Calculated properties

Q: What does non-spin-polarized r²SCAN+rVV10//rev-vdW-DF2 in VASP give for the reaction PhEt* → cyclo[C(CHCH3)CHCHCHCHCH]* + H* on Ru(0001) (PhEt: ethylbenzene) (remark: the same calculation in rev-vdW-DF2 missed its lab check; these minima needn't be the lowest)?
A: The forward activation energy from the local minimum immediately preceding the transition state is 0.079 eV and the E_TS − E(local minimum just after the TS) is 0.623 eV.